Within SCAN, PdSe (space group P6₃/mmc) (remark: doubtful: it includes the strain energy of another functional's geometry) is found to have a relative total energy (P42/m phase taken as zero) of 110.5 meV atom⁻¹.

PtSe (space group P63/mmc) was studied in vdW-DF-cx (remark: doubtful: it includes the strain energy of another functional's geometry), where its relative total energy (P42/m phase taken as zero) equals 203.7 meV atom⁻¹.